crystal, symmetry, case, method, average DOS within approximately ±0.4 eV of the Fermi level [states/eV per atom]
tetragonal SrY2Sn9, "P4/mmm, tetragonal", "substitutional Al impurity at the Sn site (site 1 of 4), 1 in every 18 substituted", rev-vdW-DF2, 0.464